Computed values

Compound; Space group; System; Method; Remark; Result
monoclinic zirconium(IV) molybdate (ZrMo₂O₈); C2/m, #12; -1.6% uniaxial strain along [001]; rev-vdW-DF2; -; "hole effective mass (harmonic mean over directions) 2.269 mₑ; strain energy per atom 0.454 meV per atom; tension-positive uniaxial stress -0.196 GPa"
Li3TaO4; Pmn21; at 5 GPa; GLLB-SC; doubtful; hole effective mass (harmonic mean over directions) 2.607 mₑ